First-principles data

crystal & system & method & root-mean-square displacement of Ho along one axis at 298 K by r2SCAN [Å] \\
\hline
pyrochlore Ho$_{2}$Pt$_{2}$O$_{7}$ & element: Ho & r²SCAN, harmonic & 0.064 \\